With detailed balance with unit sticking on rev-vdW-DF2, we obtain for Ir(EtCp)(chd) adsorbed on Ir(211) (chd: 1,3-cyclohexadiene) (remark: this method missed its lab check on binding energies) a log10 of the desorption rate constant in s⁻¹ at 200 °C of -33.9, a log10 of the desorption rate constant in s⁻¹ at 300 °C of -24.6 and a log10 of the desorption rate constant in s⁻¹ at 400 °C of -18.1.

Calculations on the O-P pair (O_N–P_Si) in β-Si3N4 (lowest formation energy configuration for each q) with DD-r²SCAN (remark: the pair may not be bound; not checked against measurements) yield a (2+/0) thermodynamic transition level above the valence band edge of 2.38 eV, a shift per unit pressure of the (+2/0) defect level measured from the valence band edge, E_T − E_V of 10 meV/GPa and a shift per unit pressure of the (+2/0) trap depth measured from the conduction band edge, E_C − E_T of 4 meV/GPa.

With HSE06-D3//r²SCAN+rVV10, we obtain for aniline adsorbed on amorphous Si2N2O with 1.7 NH2, 3.4 OH and 3.4 NH per nm² (coverage 0.85 per nm², intact) (remark: not checked against measurements; one small patch, and a learned potential made the glass; the surface is metastable, as it has a lower form) an E_ad (negative values indicate attraction to the surface) of -0.89 eV.

Calculations on tin-doped HfO2 in the polar Pca2_1 phase, Sn on 6.25% of cation sites (mechanically free, single Hf30Sn2O64 SQS, monodomain, long axis as 1, polarization as 3, sign of P taken from the fluorite reference) with PBEsol (remark: not checked against measurements) yield an elastic stiffness C11 of 364 GPa, an elastic stiffness C22 of 393 GPa, an elastic stiffness C33 of 383 GPa, an elastic stiffness C23 of 127 GPa, an elastic stiffness C13 of 105 GPa and an elastic stiffness C12 of 143 GPa.

Calculations on Ga-doped Ge (Fd-3m, 8.1×10²⁰ cm⁻³, 1.85 at.% substitutional Ga) (non-SOC calculation, ordered array of neutral impurities, host at its undoped r2SCAN lattice constants, conduction band edge defined at L) with r²SCAN (remark: not checked against measurements) yield a VBM shift upon doping, with host-core alignment of 0.105 eV, an unfolded spectral weight of the valence band maximum of 97 %, a Ga-projected weight of the valence-band edge of 3.1 %, a conduction-band shift ΔE_c relative to the undoped crystal, aligned at the host cores of 0.067 eV, a Bloch character retained by the conduction band edge of 98 % and a Ga contribution to the conduction band minimum of 0.9 %.

With HSE06-D3(BJ)//r²SCAN+rVV10, we obtain for the reaction C (second layer) + Si (top layer) → C (top layer) + Si (second layer) (direct exchange between the top two layers; the two bonded atoms swap places directly, with no adatom or vacancy to help) on Si(001)-(2×1)-H surface with the in-plane lattice strained +3.0% from its unstrained value (2.51 nm² surface cell) (remark: not checked against measurements; a spin crossing wasn't calculated; a structure isn't fully relaxed; its electronic state is in doubt) an activation energy E_a of 2.64 eV and a reverse activation barrier E_a(rev) of 3.36 eV.

Calculations on an added hydrogen atom in amorphous Ta36Si14N50 (in one cell, at the most stable site, with nearby atoms Si 1.63, Ta 1.89, N 2.46 Å away) with r²SCAN (remark: a learned potential made the glass) yield an atoms-in-molecules (AIM) net charge on the H atom of -0.62 e, an est. partial vol. of H of 0.2 Å³ and a largest shift in a host atom's position (one nitrogen atom) of 0.40 Å.

Calculations on the reaction GeCl(NH2)(g) + e⁻ → GeCl⁺(g) + NH2(g) + 2e⁻ with ωB97M-V//ωB97X-D3(BJ) (remark: not checked against measurements) yield a thermodynamic threshold (T = 0 K) of 11.06 eV.

With r²SCAN+rVV10, we obtain for the reaction Si-CH3 + HF → Si-F + CH4 of one molecule with one Si-CH3 bond in organosilicate glass (SiCOH) with one methyl group to three Si (modelled as Si30C10O55H30) (at one 1.84 Å bond picked as typical, with the attacked Si bonded to 3 O and 1 C, and the leaving C to 3 H and 1 Si at angles of 111°, 111° and 111° to the bond, with the molecule beside it, before it reacts) (remark: the glass is a bond-switching model) a d(Si–C) between the attacked and leaving atoms of 1.83 Å, a Si–F_mol distance at the attacked Si of 4.13 Å, a d(F_molecule–H_transferred) of 0.95 Å and a C···H distance (leaving atom to transferred atom) of 3.80 Å.

With harmonic transition-state theory on optB88-vdW//rev-vdW-DF2, we obtain for the reaction Co(EtCp)2* → Co(cyclo[C(CHCH3)CHCHCHCH])(EtCp)* + H* on Al/Co-terminated CoAl(110) precovered with 1.9 CH3CH(CH2)CH3 per nm² (surface cell area 1.6 nm²) (remark: the same calculation in rev-vdW-DF2 missed its lab check on clean surfaces' barriers; the program warned about an electronic state; may be too fast, as any rise to the separated fragments isn't counted) a log10 k_fwd (s⁻¹) at 200 °C of 4.9, a log10 k_fwd (s⁻¹) at 300 °C of 6.4 and a log10 k_fwd (s⁻¹) at 400 °C of 7.4.

With r²SCAN-D4//ωB97X-D3(BJ), we obtain for the gas-phase ion-pair formation e⁻ + HOCl → ClO⁺ + H⁻ + e⁻ (remark: not checked against measurements) a thermodynamic threshold (T = 0 K) of 13.75 eV.

With r²SCAN+rVV10, we obtain for the reaction Si-N + H2 → Si-H + H-N of one molecule with one Si-N bond in Si52N56H16 model of Si-rich a-SiN:H with 13% hydrogen content (transition structure for attack on a 1.85 Å bond picked for a low-energy TS, target Si 4-fold coordinated by N, leaving N 3-fold by Si at 110° and 131° to the bond) (remark: the glass is a bond-switching model) a Bader charge on Si at the site of attack of 3.04 e, a q_Bader(leaving N) of -2.15 e, a Bader charge of the molecule's attacking hydrogen of -0.37 e and a Bader charge on the transferred H atom of 0.23 e.

Calculations on the etch step *WBr3 + *Br → WBr4(g) (the W is an adatom, and takes Br from the terrace) on W(110) with a terrace Br coverage of 0.9 nm⁻² (1.13 nm² surface cell) with r²SCAN+rVV10 (remark: not checked against measurements; the open-shell product is less sure) yield an E_des of the product from its lowest-energy adsorbed state found of 6.12 eV.

With HSE06, we obtain for wz-Al0.75Sc0.25N alloyed with As at an anion fraction of 2.08% (no applied stress, one SQS realization with cell contents Al36Sc12N47As) (remark: this method missed its lab check) a calculated band gap E_g (counting any defect levels) of 3.84 eV.

With HISS, we obtain for an O vacancy near the interface of amorphous HfO2 on amorphous Al2O3 (5.1 Å into the amorphous Al2O3 from interface 2, at a site bonded to 3 Al, Fermi level at the VBM of amorphous HfO2, against O2 molecules) (remark: one site in one model; not checked against measurements) a formation energy of the defect with charge q = 0 of 6.66 eV.

With r²SCAN+rVV10, we obtain for the reaction CH3S* + H2O → MeSH + OH* at a full inhibitor layer of methanethiol (bound by MeSH → CH3S* + ½ H2; 6.1 per nm²) on pristine Cu(111) (1.48 nm² supercell) a net Bader charge of the reacting S atom at the TS of -0.28 e, a net Bader charge of the reacting O atom at the TS of -1.19 e and a net Bader charge of the reacting H atom at the TS of 0.34 e.